Calculated properties

We ran PBEsol on HSE06 geometries on a pair made of hafnium incorporated on the aluminum sublattice and magnesium incorporated on the aluminum sublattice in AlN (aluminum nitride) (charge +1, spin 1/2, about Cs symmetry, nucleus: Al with 4 N at 1.87 to 1.91 Å, 1.91 Å from the atom with the most spin, mean of 2 alike) and found that its aluminum-27 nuclear quadrupole coupling eQV_zz/h is 4.69 MHz and its spin-up minus spin-down electron count in the atom's Voronoi cell is 0.000 electrons.
We ran DD-PBE0 on HSE06 geometries on a pair made of silicon incorporated on the aluminum sublattice and yttrium incorporated on the aluminum sublattice in α-alumina (charge 0, spin 1/2, about C3 symmetry, nucleus: Al with 6 O at 1.79 to 2.00 Å, 3.76 Å from the atom with the most spin, mean of 3 alike) (remark: this charge is never the stable one) and found that its aluminum-27 nuclear quadrupole coupling eQV_zz/h is -5.56 MHz and its spin-up minus spin-down electron count in the atom's Voronoi cell is 0.003 electrons.